Within DFT (r2SCAN), a S interstitial (S_i) in CoSi in P213 (alternative low-energy site, S coordinated by 3 Co and 2 Si, 0.85 Å from the nearest ideal Co position, with host Co displaced off-lattice) is found to have a net Bader charge of sulfur of -1.34 e and a volume of the S atom's Bader basin of 14.2 Å3.